DFT results

M-TaYO4, neutral missing Ta atom (v_Ta), 24-site supercell
functional: PBE
remark: doubtful
largest spin moment on one atom: 0.956 μB

rock-salt CaO (space group Fm-3m), (001) facet, 9.6 Å thick
functional: SevenNet-0 (machine-learned potential)
surface energy: 0.60 J/m2
experimental value: CaO (Fm-3m): mean surface energy = 1.31 J/m² (heat of solution)

ZrSn2S6 (space group C2/m), sheet, 2 layers
functional: rev-vdW-DF2
electron affinity: 5.97 eV

In4GaBP3As3 (space group Cm)
functional: r2SCAN
hole mass (harmonic mean over directions): 0.106 m_e
energy of mixing from In4Ga2P3As3 and In4B2P3As3 in the Cm structure: 5.516 meV/atom

TiZrSi2 (space group Pmn21), (100) facet, 7.5 Å thick
functional: LDA
work function: 3.98 eV

Hg2SeTe (space group R3m)
functional: PBEsol
lattice constant a: 4.481 Å
lattice constant c: 21.93 Å

HgCdSTe (space group P3m1), (11-20) facet, 8.7 Å thick
functional: r2SCAN
electron affinity: 3.97 eV

NbTa5N3 (space group Cm)
functional: PBE
density: 14.21 g/cm³
mean distance to the nearest neighbour: 2.157 Å
lattice constant a: 5.307 Å
lattice constant b: 9.220 Å
lattice constant c: 4.965 Å
β of the conventional cell: 90.01 °

GaIn4Sb5 (space group I-4m2), (100) facet, 9.3 Å thick
functional: HSE06
calculated smallest direct gap: 1.171 eV
experimental value: bulk Ga0.2In0.8Sb (alloy, F-43m): band gap = 0.23 eV (polycrystal, 300 K, electrical and optical)

ullmannite-type PdSbS, (001) facet, 9.4 Å thick
functional: PBE
calculated band gap: 0.00 eV

ZrNBr (space group Pmmn)
functional: HSE06@PBE
calculated band gap: 3.12 eV

SnHfTe3S (space group Pm), neutral missing Te atom (v_Te) (site 3 of 3), 24-atom supercell, elemental reference states
functional: LDA
remark: doubtful: it includes the strain energy of another functional's geometry
formation energy: 0.81 eV

AgRu3 (space group P4/mmm), (110) facet, 7.6 Å thick
functional: PW91
remark: doubtful
density of states within about 0.2 eV of the Fermi level: 1.056 states/eV per atom

Bi4Sb2Se6Te3, nanosheet
functional: MACE-MPA-0 (machine-learned potential)
formation energy: -0.30 eV/atom

AlGaP2 (space group Pmn21)
functional: PBEsol
lattice constant a: 3.847 Å
lattice constant b: 6.663 Å
lattice constant c: 6.330 Å
density: 3.248 g/cm³
mean distance to the nearest neighbour: 2.358 Å
shortest distance between two atoms: 2.357 Å

MoWTe4 (space group Cm), nanosheet, 2 layers thick
functional: vdW-DF2
calculated band gap: 0.96 eV